r²SCAN+rVV10 predicts that Hf0.5Zr0.5O2 in the tetragonal P42/nmc phase with 6.25% tin substitution on the cation sublattice (film constrained in plane to the (111) net of the polar phase, biaxially strained by +2%, own lowest-energy orientation, alloy modeled by one Hf15Zr15Sn2O64 SQS) (remark: the tetragonal cell is distorted, and is tetragonal only on average) has an effective coordination number of Sn of 5.7, an average length of bonds to Sn of 2.056 angstrom, an effective coordination number of Hf of 6.2, an average length of bonds to Hf of 2.113 angstrom, an effective coordination number of Zr of 6.6 and an average length of bonds to Zr of 2.155 angstrom.
r²SCAN+rVV10 predicts that tin-doped zinc blende ZnO, 4.17% of cation sites, with vacancy compensation on 4.17% of cation sites (stress-free, Zn44Sn2O48 SQS supercell, one configuration) has an effective coordination number of Sn of 3.9, an average length of bonds to Sn of 1.970 angstrom, an effective coordination number of Zn of 4.0, an average length of bonds to Zn of 1.963 angstrom, an effective coordination number of O of 3.8 and an average length of bonds to O of 1.964 angstrom.